clean (100) facet of the cubic polymorph of TaN (distorted structure), surface Ta atom (bonded to 5 N, and to Cl of the adsorbate; 0.6 Å below the adsorbate-free surface's top heavy atom; one of 2 alike) beside reacted SiH2Cl2 (split into ClH2Si (on Ta) and Cl (on Ta)), surface concentration Γ = 0.65 nm⁻² by r2SCAN+rVV10 (remark: the thin slab distorts; the surface is metastable, as it has a lower form; other products may be lower) => shortest bond length Ta-N 2.20 Å, longest bond length Ta-N 2.30 Å, bond length Ta-Cl (to the adsorbate) 2.60 Å